the Co-Pt compound Co2Pt7 (space group Fmmm) was studied in HSE06 hybrid DFT, where its theoretical band gap equals 0.0 eV.